Computed values

Calculations on tetragonal Fe$_2$GaTi [P4/mmm] with r2SCAN yield a number of 3d electrons per iron atom in filled states of 6.8, a DOS-weighted average of E − E$_F$ over occupied Fe 3d states of -2.37 eV, a number of 3d electrons per titanium atom in filled states of 3.0, a DOS-weighted average of E − E$_F$ over occupied Ti 3d states of -1.95 eV, a number of 4s electrons per gallium atom in filled states of 1.2 and a DOS-weighted average of E − E$_F$ over occupied Ga 4s states of -7.38 eV.

With r2SCAN+U, we obtain for CoGa2O4 [P4122] an n-type DOS effective mass of 0.29 m0, an electron effective density of states (Nc) at 300 K of 3.9e+18 per cm³, an energy of the next same-spin conduction band above the lowest conduction band of 1.10 eV, a hole mass of 16 m0, a hole DOS effective mass of 9.3 m0 and an effective density of states for holes at T = 300 K of 7.2e+20 per cm³.